Calculated properties

amorphous InGaZnO$_{4}$ (a-InGaZnO$_{4}$), O atom (bonded to 1 In and 2 Ga; 3.58 Å from the defect) at interstitial H (charge +1; as a hydroxyl; nearest metals Zn at 2.2 Å, Ga at 2.3 Å, In at 2.4 Å, In at 2.6 Å and Zn at 2.7 Å) by HSE06 on r²SCAN geometries (remark: such values missed their lab check; a learned potential made the glass) → quadrupole coupling C_Q of ¹⁷O 3.76 MHz